DFT results

compound  system  method  remark  result
pristine Pt(111)  Ti atom (in Cl3Ti; bonded to 3 Cl, and to 3 Pt of the surface) of the adsorbed product of the step TiCl4 → TiCl3* + Cl*, coverage 0.94 × 10¹⁴ cm⁻²  RPBE ΔSCF on r²SCAN+rVV10 geometries  not checked against measurements; the program warned about the relaxation's electronic state; the product may have lower forms; less sure for a transition metal in a compound  work-function-corrected Ti 2p3/2 binding energy shift vs. Ti with 4 bonded Cl neighbours in TiCl₄ vapour (Φ of the adsorbate-free surface added) -3.69 eV
Si0.5Ge0.5(100), with OH on each dimer's Si and H on its Ge, on alternate sides of the row  Ti atom (in C6H18N3Ti; bonded to 3 N, and to O of the surface) of the adsorbed product of the step O-H* + Ti(NMe2)4 → O-Ti(NMe2)3* + HNMe2, coverage 0.82 per nm²  HSE06 ΔSCF on r²SCAN+rVV10 geometries  not checked against measurements; one random arrangement of the alloy; the product may have lower forms; less sure, as electrons probably drifted into a level that the hole pulls down; less sure for a transition metal in a compound  core-level Ti 2p3/2 binding-energy shift (relative to Ti bonded to 4 N in gaseous Ti(NMe2)4) -0.43 eV
bare TiN(100)  surface Ti atom (bonded to 5 N, and to C of the adsorbate; 0.1 Å below the adsorbate-free surface's top heavy atom; one of 4 alike) beside intact adsorbed CoCp(CO)2, coverage 0.86 per nm²  PBEsol ΔSCF on r²SCAN+rVV10 geometries  its lab check passed, but had no case like this; partly dissociated, with a bond stretched by over 18%  Ti 2p3/2 binding energy shift relative to the substrate peak 0.13 eV
bare C54-TiSi2(001)  Ti atom (bonded to 4 N, and to 2 Si of the surface) of intact adsorbed Ti(NMe2)4, coverage 0.64 per nm²  r²SCAN ΔSCF on r²SCAN+rVV10 geometries  not checked against measurements; the thin slab distorts; the surface is metastable, as it has a lower form; partly dissociated, with a bond stretched by over 18%; less sure for a transition metal in a compound  core-level Ti 2p3/2 binding-energy shift (relative to Ti bonded to 4 N in gaseous Ti(NMe2)4, after adding the adsorbate-free surface's work function) -1.75 eV; initial-state part of the Ti 2p3/2 shift (relative to Ti bonded to 4 N in gaseous Ti(NMe2)4, after adding the adsorbate-free surface's work function) 1.16 eV; final-state (screening) part of the Ti 2p3/2 shift (relative to Ti bonded to 4 N in gaseous Ti(NMe2)4, after adding the adsorbate-free surface's work function) -2.91 eV
OH-terminated anatase TiO₂(001) (4.7 terminal OH nm⁻²)  Ti atom (in C8H20N2Ti; bonded to 2 N, and to 2 O of the surface) of the adsorbed product of the step O-H* + O-Ti(NEt2)3* → (O)2Ti(NEt2)2* + HNEt2 (earlier: Ti(NEt2)4 binds at O-H and loses NEt2 as HNEt2), coverage 0.78 × 10¹⁴ cm⁻²  HSE06 ΔSCF on r²SCAN+rVV10 geometries  not checked against measurements; the real surface's full reconstruction is left out; the product may have lower forms; less sure for a transition metal in a compound  core-level Ti 2p3/2 binding-energy shift (relative to Ti bonded to 4 N in gaseous Ti(NEt2)4) 1.56 eV
clean cubic TaN(100) in a distorted geometry  Ti atom (bonded to 4 O, and to N of the surface) of intact adsorbed Ti(OiPr)4, coverage 0.65 × 10¹⁴ cm⁻²  r²SCAN ΔSCF on r²SCAN+rVV10 geometries  not checked against measurements; the thin slab distorts; the surface is metastable, as it has a lower form; the slab is probably too thin, so it may be 0.4 eV off; less sure for a transition metal in a compound  core-level Ti 2p3/2 binding-energy shift (relative to Ti bonded to 4 O in gaseous Ti(OiPr)4, after adding the adsorbate-free surface's work function) -4.18 eV; initial-state part of the Ti 2p3/2 shift (relative to Ti bonded to 4 O in gaseous Ti(OiPr)4, after adding the adsorbate-free surface's work function) -0.47 eV; final-state (screening) part of the Ti 2p3/2 shift (relative to Ti bonded to 4 O in gaseous Ti(OiPr)4, after adding the adsorbate-free surface's work function) -3.71 eV